Simulation summary

| formula | system | functional | remark | ΔE_seg (reference: most stable solute site in bulk Ru, negative = segregation favored) [eV] |
|---|---|---|---|---|
| Sn diffusion along the Σ7 (21-30)[0001] symmetric tilt grain boundary in hcp Ru | - | RPBE | the same calculation in r2SCAN missed its lab check | -1.50 |
| Sc diffusion along the coincident-site Ru(0001)/TiN(111) heterointerface (Ti-terminated TiN) | coincidence-site match of 16:13 surface cells, θ = 13.9°, TiN strain 0.3%, 0.3% | DFT (r2SCAN) | this method missed its lab check; an idealized interface | -0.35 |
| N diffusion along the coincidence interface of Ru(0001) with β-Si3N4(0001) | coincidence-site match of 25:3 surface cells, θ = 30°, Si3N4 strain 2.6%, 2.6% | DFT-PBEsol | the same calculation in r2SCAN missed its lab check; an idealized interface | -2.04 |